First-principles data

ordered Sc0.75Al0.25N in Amm2, No. 38
functional: DFT-LDA
remark: doubtful: the cell and its end members may not have kept one structure
energy of mixing from AlN and ScN in the P42/mnm structure: 67.17 meV/atom